Calculated properties

We ran PET-OMAD-S (machine-learned potential) on B5 N4 P1 (I-4, tetragonal) and found that its bulk modulus is 291 GPa.

When S3 Te1 Zn4 (Pm, monoclinic) is calculated with rVV10, the electron effective mass is 0.15 electron masses.

We ran r2SCAN+D4 on Mg1 O6 S2 Zn7 (P3m1, trigonal) and found that its hole mass (harmonic mean over directions) is 0.645 m_e.

We ran PET-MAD-S 1.6 (machine-learned potential) on Al3 As2 Sb1 (P3m1, trigonal) (at 1 GPa) and found that its volume is 24.7 Å³ per atom.

When Ca1 S4 Sr3 (P4/mmm, tetragonal) is calculated with r2SCAN, the density is 3.363 g/cm³, the mean distance to the nearest neighbour is 2.937 Å, the lattice constant a is 4.226 Å, the lattice constant c is 11.93 Å and the mean distance from the Ca site to its 6 nearest neighbours is 2.960 Å.

When BaYTe2F (P4/mmm) (on the lattice of BaYSe2F) is calculated with PBEsol, the calculated band gap is 0.23 eV.

We ran RS-DDH on Ba1 Ca2 Pb3 S6 (C2/m, monoclinic) and found that its calculated smallest direct gap is 2.458 eV.

We ran WC on Ba1 Ca1 S2 (R-3m, rhombohedral) and found that its calculated band gap is 1.89 eV.

We ran PBEsol+D3 on NaGeAs (P3m1) (remark: doubtful: the gap is so narrow that the bands may be inverted) and found that its hole mass (harmonic mean over directions) is 0.372 m_e.

We ran MACE-MPA-0 (machine-learned potential) on Ti6PtSn2 (P-62m) and found that its lowest optical phonon at the zone centre (negative if imaginary) is 76.58 cm⁻¹.

When Al1 O1 Se2 Y1 (P4/nmm, tetragonal) is calculated with r2SCAN, the volume is 19.2 Å³ per atom.

We ran HSE06 on Cd2 Hg1 Mg1 Te4 (P-42m, tetragonal) (at 3 GPa) and found that its lowest optical phonon at the zone centre (negative if imaginary) is 19.63 cm⁻¹.

We ran r2SCAN on Ge3 Te8 Ti1 (P2, monoclinic) and found that its formation energy is -0.08 eV per atom.

In experiments on unstrained Hf3N4 (cubic (c-Hf3N4), I-43d), the density is 13.06 g/cm³. We ran r2SCAN on trihafnium tetranitride (C2/m, monoclinic) ((001) biaxial strain, ε = -0.75%) and found that its lattice constant a is 10.50 Å, its lattice constant b is 3.177 Å, its lattice constant c is 5.653 Å, its density is 10.80 g/cm³, its mean distance to the nearest neighbour is 2.145 Å and its shortest distance from N to its first shell of neighbours is 2.104 Å.

When InAlGa2Sb4 (Amm2) is calculated with r2SCAN+D4, the hole mass (harmonic mean over directions) is 0.087 m_e.

We ran PET-OMat-S (machine-learned potential) on As2 Ga7 P3 Sb2 (R3m, rhombohedral) (under +1.2% shear between [11-20] and [0001]) (remark: without LO-TO splitting) and found that its highest zone-center phonon is 348 cm⁻¹.

When Cu1 In1 Pd4 (P3m1, trigonal) is calculated with MS1, the calculated band gap is 0.00 eV.

When Al5 As3 N2 (R3m, rhombohedral) is calculated with PET-OMat-S (machine-learned potential) (remark: without LO-TO splitting), the highest zone-center phonon is 655 cm⁻¹.

We ran r2SCAN on Cl1 H1 In1 (Immm, orthorhombic) (using the InHBr cell parameters) (remark: doubtful: it relaxed to a cell whose proportions differ from the given one's by over 8%; without LO-TO splitting) and found that its highest zone-center phonon is 4422 cm⁻¹.

When Cu3 Mg2 S4 Te1 (R3m, rhombohedral) is calculated with r2SCAN, the lowest optical phonon at the zone centre (negative if imaginary) is 17.57 cm⁻¹.

We ran SOGGA on Al3 Ti2 (Fdd2, orthorhombic) (remark: doubtful: it includes the strain energy of another functional's geometry) and found that its formation energy is -0.38 eV per atom.

When Ba1 Pd1 Zn2 (R-3m, rhombohedral) ((0001) biaxial strain, ε = +2.4%) is calculated with r2SCAN (remark: without LO-TO splitting), the highest zone-center phonon is 149 cm⁻¹.

We ran LDA on Hg1 Pb3 Se1 Te3 (Amm2, orthorhombic) and found that its formation energy is -0.29 eV per atom.

We ran PBEsol on S1 Se4 Zn5 (R3m, rhombohedral) ((11-20) biaxial strain, ε = +2.4%) (remark: without LO-TO splitting) and found that its highest zone-center phonon is 299 cm⁻¹.

We ran PET-OMAD-S (machine-learned potential) on Al1 Mg2 Zn3 (R-3m, rhombohedral) ((0001) biaxial strain, ε = +1.6%) and found that its volume is 16.8 Å³ per atom.

We ran r2SCAN on Au2Si (Fm-3m) and found that its density of states within about 0.2 eV of the Fermi level is 0.345 states/eV per atom and its mean Fermi velocity is 12.21 10⁵ m/s.

When Au1 Mg1 Zn1 (Pm, monoclinic) is calculated with HSE06, the density of states within about 0.2 eV of the Fermi level is 0.257 states/eV per atom.

We ran DD-RSH-CAM on Ba1 Cd2 Cs2 Se4 (C2/m, monoclinic) (uniaxial [100] strain of +2.4%) and found that its calculated smallest direct gap is 3.111 eV.

When ScHf5 (P-62m) is calculated with r2SCAN+SOC, the volume is 22.5 Å³ per atom.

We ran TM on Ag1 Pd1 Zr1 (P4/nmm, tetragonal) and found that its volume is 17.9 Å³ per atom.

We ran LDA on HgZn3Se3Te (P3m1) and found that its formation energy is -0.45 eV per atom.

We ran PBEsol on Cu1 Nb3 (Pm-3n, cubic) (remark: without LO-TO splitting) and found that its highest zone-center phonon is 245 cm⁻¹.